First-principles data

| formula | case | theory | remark | result |
|---|---|---|---|---|
| low-density amorphous structure of InGaZnO4 at 5.24 grams per cubic centimetre | nearest metal to an H on metal at an O vacancy holding one H (charge -1; with two electrons trapped on metals) | r2SCAN ΔSCF | not checked against measurements; a learned potential made the glass; without the cell's charged background, about 0.2 eV higher per unit of positive charge; some sites may ionize in a larger cell; most sites are probably less stable than at charge +1 | Zn 2p BE shift vs. the defect-free film's Zn mean (average of 8 Zn sites) 0.06 eV; Zn 2p CLS (min. of 8 Zn sites, site BE minus average Zn BE in the defect-free film) -0.53 eV; highest Zn 2p core-level shift among 8 Zn sites, relative to the mean Zn 2p binding energy of the defect-free film 0.57 eV |
| NH2-terminated α-cristobalite SiO2(101) (4.9 groups per nm²) | reaction N-H* + SiCl4 → N-SiCl3* + HCl (first ligand exchange), 1.63 nm² cell | transition-state theory on rev-vdW-DF2//r2SCAN+rVV10 | r2SCAN+rVV10 missed its lab check on barriers; the surface is metastable, as it has a lower form | log_10 k(300 °C) for barrier crossing by the adsorbed reactant (k in s⁻¹) 10.7; log_10 k(400 °C) for barrier crossing by the adsorbed reactant (k in s⁻¹) 11.0 |